Computed values

Calculations on Ga on Al's site in alpha-Al2O3 in R-3c (charge +1, spin 1/2, about C1 symmetry, nucleus: Al with 6 O at 1.82 to 2.00 Å, 1.85 Å from the atom with the most spin) with PBEsol on HSE06 geometries yield a quadrupole coupling eQVzz/h of ²⁷Al of -3.26 MHz and a net spin on the atom (in its Voronoi cell) of -0.004 electrons.
Calculations on a substitutional P impurity at the N site (PN) in 2H-AlN (charge +1, spin 1/2, about C3v symmetry, nucleus: Al with 4 N at 1.86 to 1.92 Å, 4.79 Å from the atom with the most spin, mean of 3 alike) with hybrid DFT (HSE06) (remark: the sign means little, as η is near 1) yield a quadrupole coupling eQVzz/h of ²⁷Al of 5.39 MHz and a field-gradient asymmetry η of 0.98.
With r2SCAN on HSE06 geometries, we obtain for a substitutional Al impurity at the In site (AlIn) in bixbyite In₂O₃ (charge +1, spin 1/2, on the In site with 6 O at a mean 2.19 Å, about C2 symmetry, nucleus: Al with 6 O at 1.93 to 2.00 Å, part of the defect, 1.93 Å from the atom with the most spin) (remark: the sign means little, as η is near 1) a quadrupole coupling eQVzz/h of ²⁷Al of 2.33 MHz.
With DD-PBE0 on HSE06 geometries, we obtain for a substitutional Al impurity at the Zn site paired with the Zn vacancy (AlZn–VZn) in InGaZnO₄ in P2/m (Ga and Zn ordered in rows, charge 0, spin 1/2, about C1 symmetry, nucleus: Al with 5 O at 1.81 to 1.98 Å, part of the defect, 4.08 Å from the atom with the most spin) (remark: this charge is never the stable one) a quadrupole coupling eQVzz/h of ²⁷Al of 3.50 MHz and a net spin on the atom (in its Voronoi cell) of 0.000 electrons.